Simulation summary

compound; symmetry; case; method; remark; formation energy [eV]
rhombohedral Na2TiTeO6; R-3, No. 148; neutral Te-on-Ti antisite defect (Te_Ti), vs. pure elements, 40 atoms/cell; HSE06; doubtful: it includes the strain energy of another functional's geometry; 8.49
tetragonal In2Au4SbBi; I4/mmm, No. 139; neutral Au-on-Sb antisite defect (Au_Sb), vs. pure elements, 32 atoms/cell; PET-MAD-S 1.6 (machine-learned potential); -; 0.33
In2Al4N3P3; P1; neutral In-on-Al antisite (site 1 of 4), 24-atom cell, from the pure elements; LDA; doubtful: it includes the strain energy of another functional's geometry; 2.10
tetragonal Co8Cu; I4/mmm, No. 139; neutral missing Co atom (V_Co) (next to 11 Co and 1 Cu), 27-atom supercell, Cu-rich conditions; PBEsol; -; 1.93
rhombohedral KYIn2Cl6; R3, No. 146; neutral missing Cl atom (V_Cl) (site 2 of 2), vs. pure elements, 30 atoms/cell; PBEsol; -; 3.68
trigonal HfZrCN; P3m1, No. 156; neutral missing C atom (V_C) (site 2 of 3), vs. pure elements, 36 atoms/cell; PBEsol; -; 1.66
Y3AgIn5; P31m; neutral H interstitial, 27-atom cell, from the pure elements; r2SCAN; -; -0.01
monoclinic Zr2TiSn2Se10; C2/m, No. 12; neutral missing Se atom (V_Se) (next to 2 Ti and 1 Zr), vs. pure elements, 30 atoms/cell; SCAN+rVV10; doubtful: it includes the strain energy of another functional's geometry; 2.48